Calculated properties

With r2SCAN+rVV10//rev-vdW-DF2, we obtain for an adlayer of dmap on Al-terminated NiAl(100) (1.0 nm² cell, dmap: 1-dimethylamino-2-propoxide) (remark: not checked against measurements) an adlayer formation energy per adsorbate at 1.0 nm⁻², from CH4(g), H2O(g), NH3(g) and H2(g) of 2.21 eV, an adlayer formation energy per adsorbate at 2.0 nm⁻², from CH4(g), H2O(g), NH3(g) and H2(g) of 2.41 eV, an adlayer formation energy per adsorbate at 3.0 nm⁻², from CH4(g), H2O(g), NH3(g) and H2(g) of 2.80 eV and an adlayer formation energy per adsorbate at 4.0 nm⁻², from CH4(g), H2O(g), NH3(g) and H2(g) of 3.05 eV.

With optB88-vdW//rev-vdW-DF2, we obtain for Al-terminated Ni2Al3(10-11) with an adlayer of CH3CH(CH2)CH3 (1.21 nm² cell) (remark: not checked against measurements; a forced packing, past saturation) an adlayer formation energy per adsorbate at 5.8/nm², with gaseous CH4 and H2 as reference states of 2.32 eV, an adlayer formation energy per adsorbate at 6.6/nm², with gaseous CH4 and H2 as reference states of 2.92 eV and an adlayer formation energy per adsorbate at 8.3/nm², with gaseous CH4 and H2 as reference states of 4.81 eV.